Compound, Symmetry, Case, Functional, Remark, Surface energy [J/m2], experimental value
cadmium sulfide (CdS), P6_3/mmc, "(11-20) facet, 3.8 Å film", PET-OMAD-S (machine-learned potential), -, 0.20, -
vanadium sulfide (V5S4), I4/m, "(110) facet, 12.5 Å film", AM05, doubtful: it includes the strain energy of another functional's geometry, 1.05, -
Mn-Pt compound Mn3Pt, P6_3/mmc, "(10-10) facet, 8.9 Å film", r2SCAN, doubtful, 2.71, -
tantalum nitride (TaN), P-62m, "(10-10) facet, 15.1 Å film", PBE, -, 3.27, -
fcc ScH2(110) surface, -, 5.0 Å film, LDA, doubtful: it includes the strain energy of another functional's geometry, 1.57, -
wurtzite MgO(10-10) surface, P6_3mc, 5.7 Å film, r2SCAN, -, 1.47, "MgO (Fm-3m): mean surface energy = 1 J/m² (298 K, in vacuum or inert gas)"
sodium barium nitride (NaBa3N), P6_3/mmc, "(11-20) facet, 8.3 Å film", PBEsol, -, 0.29, -
corundum-type Ti2O3, R-3c, "(0001) surface, 7.0 Å film", PBEsol, doubtful: it includes the strain energy of another functional's geometry, 1.79, -
LaSbTe(100) surface, P4/nmm, 10.9 Å film, PBE, doubtful: it includes the strain energy of another functional's geometry, 0.82, -
aluminum oxide (Al2O3), Pnnm, "(010) facet, 14.6 Å film", PBE+D3(BJ), doubtful: it includes the strain energy of another functional's geometry, 1.82, Al2O3 (phase not stated): mean surface energy = 0.905 J/m² (polycrystal)
Ni-Cu compound NiCu, Pm-3m, "(110) facet, 7.9 Å film", PET-OMat-S (machine-learned potential), -, 1.82, -
hcp Cu(0001) surface, P6_3/mmc, 10.3 Å film, LDA, doubtful: it includes the strain energy of another functional's geometry, 2.00, Cu (Fm-3m): mean surface energy = 1.7 J/m² (solid-vapor)
zirconium tungsten carbide (ZrWC), P3m1, "(11-20) facet, 4.7 Å film", SevenNet-l3i5 (machine-learned potential), -, 2.91, -
titanium cobalt aluminum nitride (Ti4CoAlN2), P-6m2, "(11-20) facet, 5.9 Å film", PBEsol, -, 2.33, -
BaHfS3, P3m1, "(11-20) surface, 8.9 Å film", PBE, doubtful: it includes the strain energy of another functional's geometry, -0.03, -
cubic ZnTe(110) surface, -, 8.7 Å film, PBEsol, doubtful: it includes the strain energy of another functional's geometry, 0.33, "surface energy = 0.56 J/m² ((110) face, fracture energy, fracture experiments)"